compound & space group & case & functional & remark & top zone-centre optical mode [cm^-1] \\
\hline
orthorhombic ordered Si$_{1.5}$Ge$_{0.5}$Pb & F222 & - & MACE-MPA-0 (machine-learned potential) & without LO-TO splitting & 338 \\
wurtzite CdSe & - & +2% [0001] uniaxial strain & Stillinger-Weber (force field) & without LO-TO splitting & 257 \\